Simulation summary

A (11-20) slab of trigonal CsRhSe2 [P-3m1] (9.7 Å thick film) was studied in SevenNet-0 (machine-learned potential), where its surface energy equals 0.1 J/m².

Within PBEsol+D3(BJ), a neutral S vacancy defect (site 2 of 3) in trigonal CdHgSTe [P3m1] (relative to the pure elements, supercell of 36 atoms) (remark: doubtful: it includes the strain energy of another functional's geometry) is found to have a defect formation energy of 2.8 eV.

A neutral Ti vacancy (site 2 of 2) in Ti8AlC4 [I4/m] (26-atom cell, from the pure elements) was studied in PBEsol, where its defect formation energy equals 5.0 eV.

Within WC, a (1 0 0) slab of monoclinic Ge2Si [C2] (8.3 Å layer with hydrogen surface passivation) is found to have an electron affinity of 3.5 eV.

Within HSE06, a neutral S vacancy defect (3-fold site) in orthorhombic BaScAuS3 [Cmcm] (relative to the pure elements, supercell of 36 atoms) (remark: doubtful: it includes the strain energy of another functional's geometry) is found to have a defect formation energy of 1.7 eV.

monoclinic Al6P5As [C2] was studied in HSE06, where its bulk modulus equals 88 GPa.

Within HSE06, monoclinic Zr2Ti3RuN6 [C2/m] is found to have a calculated band gap of 0.0 eV.

Within r2SCAN+rVV10, a (1 0 0) slab of tetragonal MnAl3 [P4_2/mnm] (6.2 Å thick film) is found to have a net moment of 0.7 μB per atom.

A (1 1 0) slab of tetragonal Zr2InAl [P4/mmm] (4.3 Å thick film) was studied in HISS, where its density of states within about 0.2 eV of the Fermi level equals 1.303 states/eV per atom.

Within r2SCAN, a substitutional Na impurity at the Hf site in tetragonal perovskite SrHfO3 (12.5% Na-doped) is found to have a net spin moment of the cell of 2.999 μB and a largest spin moment on one atom of 0.356 μB.

A neutral Zn vacancy (8-fold site) in La2Au3Zn6 [P31m] (33-atom cell, from the pure elements) was studied in BEEF-vdW (remark: doubtful: it includes the strain energy of another functional's geometry), where its defect formation energy equals 0.5 eV.

Within r2SCAN+D4, In2Al2GaP4As [Imm2] (remark: doubtful: it includes the strain energy of another functional's geometry) is found to have an energy of formation of -0.5 eV per atom.

Within LDA, orthorhombic CaRh2B2 [Fddd] is found to have a density of states within about 0.2 eV of the Fermi level of 0.203 states/eV per atom.

Neutral H at an interstitial site in rhombohedral Sr4HfO6 [R-3c] (44 atoms/cell) was studied in r2SCAN+D3(BJ), where its largest spin moment on one atom equals 0.041 μB.

Within HSE06+D3(BJ), monoclinic MoW3Te8 [Pm] is found to have a volume of 24 Å³ per atom.

tetragonal Co3PtNi2 [I4_1/amd] was studied in PBEsol, where its transverse speed of sound in a polycrystal equals 3.111 km/s and its elastic Debye temperature equals 460.8 K.